DFT results

YZr2As3 (Immm) by DFT-r2SCAN → mean Bader charge (Y) 1.73 e, mean Bader charge (Zr) 1.71 e, mean Bader charge (As) -1.72 e
CaBi2O4 (Cm) by DFT-r2SCAN → mean Bader charge (Ca) 1.59 e, mean Bader charge (Bi) 1.83 e, mean Bader charge (O) -1.31 e
Fe2Pd7Pt2 (P-1) by DFT-r2SCAN → mean Bader charge (Fe) 0.89 e, mean Bader charge (Pd) -0.12 e, mean Bader charge (Pt) -0.48 e
NaNpTe2O8 (P-1) by DFT-r2SCAN → mean Bader charge (Na) 0.91 e, mean Bader charge (Np) 2.99 e, mean Bader charge (Te) 2.43 e, mean Bader charge (O) -1.09 e